Computed values

DFT (PBEsol) gives monoclinic Na3Bi2 (C2/c, monoclinic) (-1.2% uniaxial strain along [100]) an energy relative to the unstrained cell of 0.441 meV/atom and a uniaxial stress, positive in tension of -0.327 GPa.